LaSc3S6 (P21/m) by r²SCAN with spin–orbit coupling -> spin splitting of the valence band 0.00 meV, linear-in-k valence-band spin-splitting parameter 0.00 eV Å, conduction-band spin splitting 0.00 meV, SOC-induced spin-splitting parameter α (conduction band) 0.00 eV Å
NbCrMnGa (F-43m) by r2SCAN -> gallium 4s occupation number per atom 1.1, centre of gravity of the occupied Ga 4s states with respect to the Fermi energy -7.54 eV, gallium 4p occupation number per atom 2.6, centre of gravity of the occupied Ga 4p states with respect to the Fermi energy -3.25 eV